Relaxed structures from a DFT study of the reaction Si-H* + InMe2(dmp) → Si-InMe(dmp)* + CH4 (ligand exchange on a hydrogen-ended surface; dmp = 3-dimethylaminopropyl) on Si(100)-(2×1), with one H on each dimer atom

They can include metastable forms, forms that only their symmetry keeps from distorting, and reference structures, such as a clean host or a free molecule. Many lattices were held, and may come from another functional. Learned potentials proposed many of the starting structures, and made any amorphous part.

A slab (7 C, 42 H, 1 In, 1 N and 56 Si atoms), relaxed in r2SCAN+rVV10 with the first 32 atoms held:
107
Lattice="10.8715 0 0 0 10.8715 0 0 0 30" pbc="T T F"
H 0.806 0.806 6.006
H 6.239 0.804 6
H 1.912 1.912 6.006
H 7.35 1.914 6
H 3.524 3.524 6.006
H 8.957 3.522 6
H 4.63 4.63 6.006
H 10.068 4.632 6
H 0.804 6.239 6
H 6.242 6.242 6.006
H 7.348 7.348 6.006
H 1.914 7.35 6
H 3.522 8.957 6
H 8.959 8.959 6.006
H 4.632 10.068 6
H 10.066 10.066 6.006
Si 0 0 6.928
Si 5.436 0 6.928
Si 2.718 2.718 6.928
Si 8.154 2.718 6.928
Si 0 5.436 6.928
Si 5.436 5.436 6.928
Si 2.718 8.154 6.928
Si 8.154 8.154 6.928
Si 4.077 1.359 8.287
Si 9.513 1.359 8.287
Si 1.359 4.077 8.287
Si 6.795 4.077 8.287
Si 4.077 6.795 8.287
Si 9.513 6.795 8.287
Si 1.359 9.513 8.287
Si 6.795 9.513 8.287
Si 8.13 0.023 9.643
Si 5.459 2.694 9.643
Si 10.85 2.741 9.642
Si 8.177 5.413 9.641
Si 2.693 5.459 9.643
Si 0.022 8.131 9.643
Si 5.414 8.178 9.642
Si 2.745 10.849 9.64
Si 1.366 1.36 10.911
Si 4.074 4.074 10.916
Si 6.798 6.797 10.915
Si 9.51 9.511 10.917
Si 6.793 1.358 11.085
Si 9.511 4.077 11.08
Si 1.358 6.795 11.083
Si 4.081 9.517 11.082
Si 0.006 0.002 12.219
Si 2.72 2.716 12.237
Si 5.435 5.437 12.221
Si 8.152 8.155 12.238
Si 5.436 0.002 12.493
Si 8.151 2.72 12.48
Si 10.867 5.435 12.481
Si 2.721 8.159 12.476
Si 9.599 1.287 13.705
Si 4.001 1.438 13.738
Si 1.43 4.001 13.721
Si 6.713 4.157 13.715
Si 4.156 6.724 13.71
Si 9.434 6.867 13.726
Si 6.869 9.435 13.736
Si 1.284 9.591 13.712
Si 2.205 0.504 14.94
Si 0.505 2.21 14.941
Si 4.919 3.245 14.938
Si 3.218 4.943 14.925
Si 7.643 5.936 14.941
Si 5.939 7.639 14.947
Si 10.374 8.658 14.933
Si 8.683 10.364 14.915
H 2.562 0.11 16.333
H 0.121 2.582 16.335
H 5.281 2.914 16.346
H 2.848 5.323 16.323
H 8.016 5.534 16.327
H 5.537 8.003 16.337
H 10.751 8.297 16.332
H 8.351 10.775 16.311
H 5.552 10.548 16.577
H 6.184 1.15 17.305
C 5.812 0.145 17.532
H 8.497 7.561 17.811
H 3.917 1.039 18.186
H 6.875 7.259 18.442
H 4.002 10.179 18.384
C 4.602 0.222 18.46
H 9.956 0.286 18.591
C 7.791 7.833 18.601
In 7.454 9.99 18.586
C 9.11 0.372 19.279
H 8.827 1.428 19.326
H 8.237 7.528 19.553
H 4.747 8.661 19.691
C 5.007 0.452 19.912
H 5.567 1.393 19.979
H 9.459 0.061 20.269
N 5.899 10.262 20.429
H 4.124 0.542 20.568
C 5.173 9.007 20.633
H 5.866 8.243 20.991
H 4.362 9.132 21.367
H 7.119 0.717 21.504
C 6.534 10.684 21.678
H 7.207 9.898 22.029
H 5.786 0.012 22.461

A slab (7 C, 42 H, 1 In, 1 N and 56 Si atoms), relaxed in r2SCAN+rVV10 with the first 32 atoms held:
107
Lattice="10.8715 0 0 0 10.8715 0 0 0 30" pbc="T T F"
H 0.806 0.806 6.006
H 6.239 0.804 6
H 1.912 1.912 6.006
H 7.35 1.914 6
H 3.524 3.524 6.006
H 8.957 3.522 6
H 4.63 4.63 6.006
H 10.068 4.632 6
H 0.804 6.239 6
H 6.242 6.242 6.006
H 7.348 7.348 6.006
H 1.914 7.35 6
H 3.522 8.957 6
H 8.959 8.959 6.006
H 4.632 10.068 6
H 10.066 10.066 6.006
Si 0 0 6.928
Si 5.436 0 6.928
Si 2.718 2.718 6.928
Si 8.154 2.718 6.928
Si 0 5.436 6.928
Si 5.436 5.436 6.928
Si 2.718 8.154 6.928
Si 8.154 8.154 6.928
Si 4.077 1.359 8.287
Si 9.513 1.359 8.287
Si 1.359 4.077 8.287
Si 6.795 4.077 8.287
Si 4.077 6.795 8.287
Si 9.513 6.795 8.287
Si 1.359 9.513 8.287
Si 6.795 9.513 8.287
Si 8.131 0.027 9.643
Si 5.467 2.692 9.639
Si 10.849 2.738 9.644
Si 8.179 5.406 9.646
Si 2.693 5.461 9.638
Si 0.019 8.138 9.64
Si 5.415 8.177 9.641
Si 2.739 10.85 9.649
Si 1.348 1.354 10.927
Si 4.08 4.075 10.898
Si 6.799 6.796 10.912
Si 9.513 9.521 10.92
Si 6.804 1.365 11.089
Si 9.51 4.061 11.091
Si 1.352 6.798 11.071
Si 4.087 9.517 11.083
Si 2.729 2.716 12.212
Si 5.433 5.433 12.214
Si 8.154 8.161 12.224
Si 10.849 0.01 12.261
Si 5.458 0.002 12.486
Si 8.161 2.706 12.52
Si 10.867 5.436 12.469
Si 2.71 8.159 12.463
Si 4.016 1.442 13.707
Si 1.447 4.006 13.689
Si 6.712 4.167 13.722
Si 4.139 6.719 13.688
Si 9.434 6.874 13.707
Si 6.912 9.457 13.731
Si 1.285 9.586 13.716
Si 9.567 1.251 13.807
Si 2.232 0.506 14.916
Si 0.543 2.218 14.912
Si 4.922 3.236 14.934
Si 3.22 4.937 14.921
Si 7.617 5.988 14.913
Si 5.91 7.677 14.888
Si 10.365 8.657 14.923
Si 8.645 10.339 15.1
H 8.55 3.355 16.023
H 2.613 0.142 16.316
H 0.269 2.653 16.311
H 5.28 2.85 16.333
H 2.83 5.317 16.313
H 7.981 5.66 16.314
H 5.488 8.05 16.273
H 10.79 8.231 16.296
C 8.484 3.13 17.088
H 8.591 2.054 17.221
H 7.513 3.452 17.464
H 9.281 3.661 17.61
In 7.948 10.02 17.627
H 10.673 1.125 17.697
H 0.511 10.372 17.733
H 7.071 7.392 17.795
H 8.83 7.386 17.974
C 7.914 7.915 18.246
C 0.092 0.3 18.347
H 6.665 1.458 18.558
C 6.845 0.472 18.99
H 0.871 0.652 19.041
N 9.792 10.67 19.073
H 5.873 0.03 19.226
H 9.233 1.792 19.331
H 7.794 7.878 19.333
H 10.564 8.725 19.277
C 9.181 0.863 19.904
C 10.203 9.536 19.911
C 7.722 0.568 20.241
H 9.357 9.168 20.49
H 0.133 9.841 20.599
H 9.785 1.001 20.814
H 7.662 10.507 20.816
H 7.381 1.359 20.923

A slab (7 C, 42 H, 1 In, 1 N and 56 Si atoms), relaxed in r2SCAN+rVV10 with the first 32 atoms held:
107
Lattice="10.8715 0 0 0 10.8715 0 0 0 30" pbc="T T F"
H 0.806 0.806 6.005
H 6.239 0.804 6
H 1.912 1.912 6.005
H 7.35 1.914 6
H 3.524 3.524 6.005
H 8.957 3.522 6
H 4.63 4.63 6.005
H 10.068 4.632 6
H 0.804 6.239 6
H 6.242 6.242 6.005
H 7.348 7.348 6.005
H 1.914 7.35 6
H 3.522 8.957 6
H 8.959 8.959 6.005
H 4.632 10.068 6
H 10.066 10.066 6.005
Si 0 0 6.928
Si 5.436 0 6.928
Si 2.718 2.718 6.928
Si 8.154 2.718 6.928
Si 0 5.436 6.928
Si 5.436 5.436 6.928
Si 2.718 8.154 6.928
Si 8.154 8.154 6.928
Si 4.077 1.359 8.287
Si 9.513 1.359 8.287
Si 1.359 4.077 8.287
Si 6.795 4.077 8.287
Si 4.077 6.795 8.287
Si 9.513 6.795 8.287
Si 1.359 9.513 8.287
Si 6.795 9.513 8.287
Si 8.13 0.025 9.641
Si 5.458 2.695 9.641
Si 10.848 2.742 9.643
Si 8.178 5.412 9.642
Si 2.695 5.458 9.642
Si 0.023 8.128 9.639
Si 5.414 8.176 9.643
Si 2.741 10.849 9.642
Si 1.359 1.361 10.916
Si 4.078 4.077 10.916
Si 6.797 6.793 10.917
Si 9.511 9.509 10.909
Si 6.795 1.363 11.081
Si 9.511 4.076 11.084
Si 1.358 6.793 11.08
Si 4.078 9.513 11.081
Si 2.718 2.721 12.232
Si 5.442 5.43 12.232
Si 8.154 8.156 12.229
Si 10.87 10.866 12.22
Si 5.438 0.004 12.479
Si 8.151 2.72 12.487
Si -0.001 5.436 12.484
Si 2.717 8.152 12.477
Si 9.586 1.274 13.709
Si 4.005 1.439 13.719
Si 1.435 4.002 13.728
Si 6.719 4.153 13.738
Si 4.154 6.717 13.711
Si 9.435 6.873 13.722
Si 6.873 9.443 13.719
Si 1.283 9.588 13.713
Si 2.218 0.501 14.929
Si 0.508 2.191 14.916
Si 3.233 4.931 14.937
Si 7.637 5.96 14.938
Si 5.935 7.657 14.929
Si 10.366 8.664 14.934
Si 8.664 10.365 14.941
Si 4.929 3.222 14.952
H 2.595 0.126 16.324
H 0.102 2.532 16.304
H 5.288 2.844 16.349
H 2.874 5.327 16.331
H 8 5.618 16.342
H 5.555 8.031 16.324
H 10.746 8.293 16.331
H 8.296 10.734 16.338
H 8.736 3.187 16.674
H 0.381 4.679 17.034
H 7.767 1.976 17.525
H 1.886 3.208 17.491
C 8.32 2.912 17.647
H 9.953 5.687 17.684
C 0.115 5.368 17.837
H 0.772 6.249 17.782
H 7.603 3.681 17.949
H 1.037 1.035 18.115
C 1.934 2.966 18.561
H 2.988 2.718 18.753
C 0.994 1.805 18.89
N 0.234 4.707 19.14
In 9.85 2.649 19.191
H 2.328 5.031 19.162
C 1.613 4.218 19.372
H 1.298 1.332 19.831
H 9.681 5.974 20.021
C 10.705 5.639 20.199
H 0.493 6.519 20.223
H 1.687 3.978 20.439
H 10.742 5.134 21.165
C 9.121 2.688 21.254
H 8.456 3.538 21.427
H 8.555 1.778 21.47
H 9.946 2.741 21.971

A slab (7 C, 42 H, 1 In, 1 N and 56 Si atoms), relaxed in r2SCAN+rVV10 with the first 32 atoms held:
107
Lattice="10.8715 0 0 0 10.8715 0 0 0 30" pbc="T T F"
H 0.806 0.806 6.005
H 6.239 0.804 6
H 1.912 1.912 6.005
H 7.35 1.914 6
H 3.524 3.524 6.005
H 8.957 3.522 6
H 4.63 4.63 6.005
H 10.068 4.632 6
H 0.804 6.239 6
H 6.242 6.242 6.005
H 7.348 7.348 6.005
H 1.914 7.35 6
H 3.522 8.957 6
H 8.959 8.959 6.005
H 4.632 10.068 6
H 10.066 10.066 6.005
Si 0 0 6.928
Si 5.436 0 6.928
Si 2.718 2.718 6.928
Si 8.154 2.718 6.928
Si 0 5.436 6.928
Si 5.436 5.436 6.928
Si 2.718 8.154 6.928
Si 8.154 8.154 6.928
Si 4.077 1.359 8.287
Si 9.513 1.359 8.287
Si 1.359 4.077 8.287
Si 6.795 4.077 8.287
Si 4.077 6.795 8.287
Si 9.513 6.795 8.287
Si 1.359 9.513 8.287
Si 6.795 9.513 8.287
Si 8.129 0.022 9.642
Si 5.458 2.693 9.642
Si 10.849 2.743 9.641
Si 8.177 5.415 9.642
Si 2.694 5.459 9.642
Si 0.021 8.131 9.643
Si 5.414 8.178 9.642
Si 2.743 10.848 9.642
Si 1.363 1.362 10.912
Si 4.075 4.075 10.913
Si 6.797 6.799 10.917
Si 9.508 9.51 10.917
Si 6.793 1.356 11.083
Si 9.512 4.079 11.081
Si 1.359 6.796 11.082
Si 4.079 9.514 11.083
Si 0.002 0.002 12.217
Si 2.721 2.717 12.234
Si 5.435 5.436 12.221
Si 8.152 8.155 12.242
Si 8.151 2.719 12.476
Si 10.87 5.438 12.483
Si 2.72 8.154 12.479
Si 5.436 10.87 12.492
Si 9.592 1.285 13.706
Si 4.002 1.436 13.733
Si 1.435 4.002 13.72
Si 6.717 4.155 13.711
Si 4.157 6.717 13.715
Si 9.437 6.87 13.732
Si 6.866 9.433 13.742
Si 1.283 9.594 13.709
Si 2.201 0.51 14.934
Si 0.502 2.212 14.933
Si 4.932 3.233 14.938
Si 3.226 4.931 14.934
Si 7.647 5.93 14.943
Si 10.377 8.665 14.937
Si 8.674 10.368 14.926
Si 5.942 7.631 14.95
H 2.553 0.126 16.33
H 0.117 2.583 16.328
H 5.319 2.88 16.335
H 2.852 5.312 16.329
H 8.019 5.526 16.329
H 5.543 7.984 16.344
H 10.777 8.304 16.329
H 8.319 10.79 16.318
H 5.171 10.425 16.689
H 8.552 8.032 17.37
H 5.247 0.97 17.732
C 5.297 10.747 17.727
H 7.224 7.346 18.303
C 8.015 8.1 18.32
H 4.067 9.099 18.422
H 3.22 10.627 18.437
In 7.222 10.118 18.596
C 4.202 10.169 18.623
H 9.293 1.071 18.697
H 8.725 7.844 19.112
C 8.542 0.776 19.435
H 7.983 1.674 19.715
H 5.169 7.836 19.771
C 4.517 10.383 20.099
H 9.071 0.406 20.318
H 4.659 0.584 20.274
N 5.77 9.712 20.514
C 5.561 8.273 20.689
H 3.69 10.048 20.746
H 6.514 7.79 20.912
H 4.854 8.075 21.509
H 6.504 0.479 21.6
C 6.29 10.291 21.752
H 7.219 9.788 22.028
H 5.571 10.183 22.579

A slab (7 C, 42 H, 1 In, 1 N and 56 Si atoms), relaxed in r2SCAN+rVV10 with the first 32 atoms held:
107
Lattice="10.8715 0 0 0 10.8715 0 0 0 30" pbc="T T F"
H 0.806 0.806 6.005
H 6.239 0.804 6
H 1.912 1.912 6.005
H 7.35 1.914 6
H 3.524 3.524 6.005
H 8.957 3.522 6
H 4.63 4.63 6.005
H 10.068 4.632 6
H 0.804 6.239 6
H 6.242 6.242 6.005
H 7.348 7.348 6.005
H 1.914 7.35 6
H 3.522 8.957 6
H 8.959 8.959 6.005
H 4.632 10.068 6
H 10.066 10.066 6.005
Si 0 0 6.928
Si 5.436 0 6.928
Si 2.718 2.718 6.928
Si 8.154 2.718 6.928
Si 0 5.436 6.928
Si 5.436 5.436 6.928
Si 2.718 8.154 6.928
Si 8.154 8.154 6.928
Si 4.077 1.359 8.287
Si 9.513 1.359 8.287
Si 1.359 4.077 8.287
Si 6.795 4.077 8.287
Si 4.077 6.795 8.287
Si 9.513 6.795 8.287
Si 1.359 9.513 8.287
Si 6.795 9.513 8.287
Si 8.128 0.023 9.642
Si 5.458 2.694 9.642
Si 10.85 2.741 9.642
Si 8.177 5.414 9.641
Si 2.695 5.458 9.643
Si 0.022 8.13 9.642
Si 5.413 8.178 9.642
Si 2.744 10.848 9.641
Si 1.365 1.362 10.912
Si 4.076 4.074 10.916
Si 6.796 6.797 10.915
Si 9.509 9.51 10.914
Si 6.791 1.357 11.083
Si 9.512 4.078 11.08
Si 1.36 6.796 11.081
Si 4.079 9.514 11.084
Si 0.004 0 12.215
Si 2.722 2.714 12.238
Si 5.437 5.435 12.224
Si 8.152 8.154 12.236
Si 5.433 0.001 12.493
Si 8.149 2.72 12.475
Si 0.001 5.436 12.48
Si 2.721 8.154 12.481
Si 9.594 1.287 13.698
Si 3.997 1.433 13.742
Si 1.435 4.002 13.721
Si 6.716 4.153 13.717
Si 4.157 6.717 13.717
Si 9.436 6.867 13.723
Si 6.866 9.433 13.734
Si 1.282 9.593 13.71
Si 2.193 0.508 14.943
Si 0.498 2.213 14.932
Si 4.932 3.23 14.946
Si 3.227 4.931 14.936
Si 7.649 5.934 14.941
Si 5.946 7.633 14.946
Si 10.374 8.657 14.931
Si 8.681 10.363 14.908
H 2.531 0.124 16.342
H 0.107 2.586 16.324
H 5.322 2.876 16.342
H 2.851 5.313 16.33
H 8.025 5.549 16.334
H 5.561 7.984 16.342
H 10.758 8.293 16.326
H 8.344 10.783 16.303
H 5.378 0.018 16.362
C 5.216 10.765 17.439
H 4.602 9.87 17.573
H 4.648 0.761 17.786
H 8.408 2.129 17.978
H 7.606 7.933 17.953
H 9.166 8.666 18.31
In 7.142 10.605 18.462
C 8.119 8.635 18.622
C 8.185 1.603 18.91
H 9.127 1.439 19.44
H 7.556 2.263 19.516
H 5.854 8.028 20.048
C 7.995 8.166 20.073
H 4.349 9.729 20.081
H 8.139 7.081 20.174
C 6.629 8.495 20.667
H 8.78 8.623 20.688
N 6.351 9.947 20.674
H 4.738 0.408 20.843
C 4.925 10.204 20.876
H 8.198 10.496 21.525
H 6.923 0.836 21.659
H 6.523 8.096 21.69
C 7.132 10.637 21.702
H 4.582 9.817 21.849
H 6.883 10.263 22.708

A slab (7 C, 42 H, 1 In, 1 N and 56 Si atoms), relaxed in r2SCAN+rVV10 with the first 32 atoms held:
107
Lattice="10.8715 0 0 0 10.8715 0 0 0 30" pbc="T T F"
H 0.806 0.806 6.006
H 6.239 0.804 6
H 1.912 1.912 6.006
H 7.35 1.914 6
H 3.524 3.524 6.006
H 8.957 3.522 6
H 4.63 4.63 6.006
H 10.068 4.632 6
H 0.804 6.239 6
H 6.242 6.242 6.006
H 7.348 7.348 6.006
H 1.914 7.35 6
H 3.522 8.957 6
H 8.959 8.959 6.006
H 4.632 10.068 6
H 10.066 10.066 6.006
Si 0 0 6.928
Si 5.436 0 6.928
Si 2.718 2.718 6.928
Si 8.154 2.718 6.928
Si 0 5.436 6.928
Si 5.436 5.436 6.928
Si 2.718 8.154 6.928
Si 8.154 8.154 6.928
Si 4.077 1.359 8.287
Si 9.513 1.359 8.287
Si 1.359 4.077 8.287
Si 6.795 4.077 8.287
Si 4.077 6.795 8.287
Si 9.513 6.795 8.287
Si 1.359 9.513 8.287
Si 6.795 9.513 8.287
Si 8.128 0.025 9.641
Si 5.459 2.694 9.643
Si 10.849 2.741 9.642
Si 8.177 5.413 9.643
Si 2.697 5.457 9.643
Si 0.023 8.131 9.642
Si 5.413 8.178 9.642
Si 2.742 10.849 9.643
Si 1.361 1.36 10.916
Si 4.077 4.074 10.918
Si 6.795 6.795 10.916
Si 9.509 9.515 10.912
Si 6.793 1.359 11.085
Si 9.511 4.074 11.082
Si 1.361 6.795 11.08
Si 4.08 9.514 11.084
Si 10.869 0.001 12.224
Si 2.721 2.714 12.236
Si 5.438 5.434 12.231
Si 8.151 8.159 12.228
Si 5.435 0.002 12.49
Si 8.151 2.717 12.485
Si 0.002 5.434 12.476
Si 2.721 8.153 12.48
Si 9.591 1.285 13.72
Si 3.998 1.432 13.737
Si 1.434 4.001 13.721
Si 6.72 4.154 13.726
Si 4.157 6.718 13.721
Si 9.438 6.871 13.708
Si 6.869 9.435 13.73
Si 1.283 9.59 13.711
Si 2.197 0.503 14.941
Si 0.505 2.212 14.938
Si 4.926 3.23 14.941
Si 3.224 4.931 14.937
Si 7.654 5.947 14.93
Si 5.946 7.64 14.943
Si 10.374 8.652 14.928
Si 8.677 10.354 14.925
H 2.537 0.111 16.337
H 0.133 2.589 16.333
H 5.301 2.867 16.338
H 2.852 5.306 16.335
H 8.051 5.591 16.32
H 5.572 7.997 16.342
H 10.745 8.281 16.326
H 8.334 10.718 16.334
H 5.457 10.797 16.389
H 7.945 2.989 16.627
C 5.314 0.089 17.463
H 4.479 0.785 17.575
C 8.044 2.808 17.703
H 9.117 2.758 17.92
H 5.034 10.005 17.914
H 6.454 4.247 18.049
In 7.138 0.902 18.344
C 7.396 3.931 18.515
H 8.019 4.836 18.548
H 4.785 3.118 18.716
H 8.902 9.748 18.986
C 8.373 10.479 19.604
C 4.846 2.75 19.741
H 4.194 1.88 19.829
C 7.139 3.518 19.96
N 6.222 2.362 20.062
H 9.125 0.182 20.153
H 7.764 9.925 20.325
H 8.087 3.211 20.416
H 4.49 3.537 20.424
H 6.739 4.356 20.555
H 5.613 0.909 21.446
C 6.273 1.778 21.403
H 7.291 1.451 21.621
H 5.953 2.503 22.167

A slab (6 C, 38 H, 1 In, 1 N and 56 Si atoms), relaxed in r2SCAN+rVV10 with the first 32 atoms held:
102
Lattice="10.8715 0 0 0 10.8715 0 0 0 30" pbc="T T F"
H 0.806 0.806 6.005
H 6.239 0.804 6
H 1.912 1.912 6.005
H 7.35 1.914 6
H 3.524 3.524 6.005
H 8.957 3.522 6
H 4.63 4.63 6.005
H 10.068 4.632 6
H 0.804 6.239 6
H 6.242 6.242 6.005
H 7.348 7.348 6.005
H 1.914 7.35 6
H 3.522 8.957 6
H 8.959 8.959 6.005
H 4.632 10.068 6
H 10.066 10.066 6.005
Si 0 0 6.928
Si 5.436 0 6.928
Si 2.718 2.718 6.928
Si 8.154 2.718 6.928
Si 0 5.436 6.928
Si 5.436 5.436 6.928
Si 2.718 8.154 6.928
Si 8.154 8.154 6.928
Si 4.077 1.359 8.287
Si 9.513 1.359 8.287
Si 1.359 4.077 8.287
Si 6.795 4.077 8.287
Si 4.077 6.795 8.287
Si 9.513 6.795 8.287
Si 1.359 9.513 8.287
Si 6.795 9.513 8.287
Si 8.129 0.024 9.642
Si 5.46 2.694 9.64
Si 10.85 2.742 9.643
Si 8.179 5.409 9.641
Si 2.695 5.459 9.643
Si 0.022 8.131 9.639
Si 5.413 8.176 9.643
Si 2.743 10.848 9.642
Si 1.363 1.36 10.914
Si 4.077 4.074 10.914
Si 6.798 6.791 10.911
Si 9.512 9.512 10.911
Si 6.794 1.362 11.083
Si 9.513 4.076 11.086
Si 1.356 6.797 11.079
Si 4.078 9.513 11.084
Si 10.866 0.007 12.22
Si 2.722 2.716 12.232
Si 5.438 5.433 12.224
Si 8.153 8.153 12.223
Si 8.158 2.712 12.488
Si 10.87 5.442 12.484
Si 2.711 8.157 12.48
Si 5.441 10.87 12.485
Si 9.576 1.256 13.724
Si 4.004 1.432 13.729
Si 1.435 4.001 13.718
Si 6.72 4.154 13.723
Si 4.149 6.716 13.709
Si 9.435 6.884 13.725
Si 6.899 9.45 13.714
Si 1.271 9.598 13.712
Si 2.198 0.512 14.933
Si 0.494 2.212 14.924
Si 4.93 3.228 14.94
Si 3.225 4.931 14.936
Si 7.64 5.954 14.933
Si 5.939 7.66 14.907
Si 10.345 8.693 14.936
Si 8.625 10.395 15.02
H 2.551 0.13 16.334
H 0.139 2.593 16.323
H 5.313 2.858 16.338
H 2.853 5.314 16.332
H 8.006 5.593 16.339
H 5.544 8.027 16.302
H 10.786 8.282 16.306
H 4.922 10.665 16.97
In 7.643 0.461 17.242
H 8.526 3.062 17.392
H 7.387 8.137 17.737
C 5.557 0.057 17.819
H 9.142 8.28 17.883
C 8.577 2.235 18.106
H 5.164 0.989 18.241
H 9.629 2.065 18.346
C 8.2 8.36 18.428
H 5.498 8.837 18.392
C 5.57 9.818 18.873
H 8.045 2.536 19.014
N 8.061 9.721 18.963
H 8.191 7.618 19.24
H 10.134 9.984 19.165
H 4.701 9.88 19.543
C 6.816 9.858 19.752
C 9.233 10.055 19.778
H 9.142 0.205 20.15
H 6.87 10.828 20.261
H 6.79 9.075 20.527
H 9.331 9.367 20.631

A slab (6 C, 38 H, 1 In, 1 N and 56 Si atoms), relaxed in r2SCAN+rVV10 with the first 32 atoms held:
102
Lattice="10.8715 0 0 0 10.8715 0 0 0 30" pbc="T T F"
H 0.806 0.806 6.005
H 6.239 0.804 6
H 1.912 1.912 6.005
H 7.35 1.914 6
H 3.524 3.524 6.005
H 8.957 3.522 6
H 4.63 4.63 6.005
H 10.068 4.632 6
H 0.804 6.239 6
H 6.242 6.242 6.005
H 7.348 7.348 6.005
H 1.914 7.35 6
H 3.522 8.957 6
H 8.959 8.959 6.005
H 4.632 10.068 6
H 10.066 10.066 6.005
Si 0 0 6.928
Si 5.436 0 6.928
Si 2.718 2.718 6.928
Si 8.154 2.718 6.928
Si 0 5.436 6.928
Si 5.436 5.436 6.928
Si 2.718 8.154 6.928
Si 8.154 8.154 6.928
Si 4.077 1.359 8.287
Si 9.513 1.359 8.287
Si 1.359 4.077 8.287
Si 6.795 4.077 8.287
Si 4.077 6.795 8.287
Si 9.513 6.795 8.287
Si 1.359 9.513 8.287
Si 6.795 9.513 8.287
Si 8.13 0.022 9.642
Si 5.459 2.691 9.642
Si 10.85 2.741 9.641
Si 8.177 5.414 9.643
Si 2.694 5.459 9.641
Si 0.02 8.131 9.642
Si 5.413 8.178 9.642
Si 2.746 10.848 9.641
Si 1.363 1.358 10.91
Si 4.075 4.073 10.913
Si 6.798 6.801 10.916
Si 9.509 9.511 10.917
Si 6.794 1.356 11.084
Si 9.511 4.074 11.082
Si 1.358 6.796 11.079
Si 4.08 9.513 11.085
Si 0.004 0 12.219
Si 2.714 2.718 12.231
Si 5.44 5.432 12.218
Si 8.146 8.165 12.243
Si 8.16 2.706 12.482
Si 10.867 5.439 12.479
Si 2.714 8.158 12.479
Si 5.441 10.867 12.494
Si 9.578 1.246 13.713
Si 3.997 1.433 13.722
Si 1.425 4 13.721
Si 6.725 4.15 13.708
Si 4.15 6.713 13.702
Si 9.44 6.882 13.72
Si 1.272 9.588 13.718
Si 6.885 9.453 13.756
Si 2.199 0.508 14.932
Si 0.487 2.204 14.924
Si 4.922 3.24 14.913
Si 3.218 4.934 14.927
Si 7.654 5.936 14.925
Si 5.945 7.625 14.915
Si 10.34 8.687 14.937
Si 8.637 10.399 15.036
H 2.569 0.134 16.333
H 0.106 2.565 16.327
H 5.298 2.894 16.316
H 2.858 5.311 16.327
H 8.015 5.569 16.328
H 5.553 7.93 16.325
H 10.757 8.275 16.311
H 5.447 9.953 16.973
H 5.409 0.844 17.109
H 7.808 3.136 17.274
In 8.573 0.434 17.482
C 5.398 10.784 17.676
C 7.953 2.451 18.112
H 4.454 10.72 18.238
H 5.796 2.535 18.337
H 0.163 10.494 18.407
H 6.689 8.628 18.488
N 6.553 10.722 18.583
H 8.778 2.848 18.714
H 9.884 9.196 18.732
C 10.022 10.279 18.76
C 6.675 2.316 18.951
C 6.604 9.413 19.242
C 6.504 0.939 19.585
H 6.648 3.049 19.768
H 5.695 9.234 19.836
H 9.942 10.624 19.796
H 7.476 9.368 19.897
H 5.558 0.874 20.146
H 7.322 0.752 20.292

A slab (6 C, 38 H, 1 In, 1 N and 56 Si atoms), relaxed in r2SCAN+rVV10 with the first 32 atoms held:
102
Lattice="10.8715 0 0 0 10.8715 0 0 0 30" pbc="T T F"
H 0.806 0.806 6.005
H 6.239 0.804 6
H 1.912 1.912 6.005
H 7.35 1.914 6
H 3.524 3.524 6.005
H 8.957 3.522 6
H 4.63 4.63 6.005
H 10.068 4.632 6
H 0.804 6.239 6
H 6.242 6.242 6.005
H 7.348 7.348 6.005
H 1.914 7.35 6
H 3.522 8.957 6
H 8.959 8.959 6.005
H 4.632 10.068 6
H 10.066 10.066 6.005
Si 0 0 6.928
Si 5.436 0 6.928
Si 2.718 2.718 6.928
Si 8.154 2.718 6.928
Si 0 5.436 6.928
Si 5.436 5.436 6.928
Si 2.718 8.154 6.928
Si 8.154 8.154 6.928
Si 4.077 1.359 8.287
Si 9.513 1.359 8.287
Si 1.359 4.077 8.287
Si 6.795 4.077 8.287
Si 4.077 6.795 8.287
Si 9.513 6.795 8.287
Si 1.359 9.513 8.287
Si 6.795 9.513 8.287
Si 8.13 0.024 9.643
Si 5.461 2.694 9.642
Si 10.85 2.738 9.641
Si 8.178 5.408 9.641
Si 2.694 5.46 9.641
Si 0.022 8.134 9.641
Si 5.412 8.177 9.64
Si 2.742 10.848 9.644
Si 1.356 1.356 10.918
Si 4.078 4.077 10.911
Si 6.794 6.792 10.906
Si 9.511 9.514 10.918
Si 6.796 1.359 11.086
Si 9.511 4.067 11.082
Si 1.36 6.8 11.079
Si 4.083 9.514 11.084
Si 10.861 0.006 12.241
Si 2.723 2.715 12.223
Si 5.435 5.44 12.222
Si 8.147 8.15 12.219
Si 8.155 2.71 12.494
Si 10.869 5.436 12.468
Si 2.718 8.16 12.48
Si 5.447 10.866 12.49
Si 4.005 1.437 13.72
Si 1.44 4.01 13.701
Si 6.715 4.157 13.714
Si 4.157 6.727 13.715
Si 9.43 6.867 13.703
Si 6.907 9.444 13.725
Si 1.278 9.59 13.721
Si 9.571 1.262 13.753
Si 2.207 0.516 14.932
Si 0.506 2.228 14.914
Si 4.922 3.238 14.929
Si 3.222 4.939 14.925
Si 7.644 5.945 14.93
Si 5.949 7.657 14.929
Si 10.345 8.661 14.912
Si 8.649 10.372 15.037
H 2.583 0.149 16.333
H 0.148 2.639 16.309
H 5.288 2.884 16.329
H 2.84 5.309 16.321
H 8.027 5.56 16.323
H 5.568 8.03 16.327
H 10.753 8.211 16.281
H 0.155 0.729 17.466
In 7.801 10.416 17.493
H 5.383 0.83 17.75
H 7.969 7.628 17.846
H 0.175 9.856 17.755
H 6.656 1.998 18.122
C 0.083 10.83 18.234
C 6.338 0.963 18.263
C 7.975 8.479 18.531
H 9.642 2.168 18.73
H 10.119 8.234 18.73
H 0.915 0.09 18.943
N 9.662 0.077 18.92
H 7.101 8.377 19.185
H 6.181 0.78 19.331
C 9.264 8.522 19.353
C 9.546 1.413 19.513
H 8.57 1.522 19.988
C 9.517 9.9 19.957
H 9.249 7.802 20.184
H 10.334 1.581 20.262
H 10.412 9.905 20.601
H 8.66 10.183 20.579
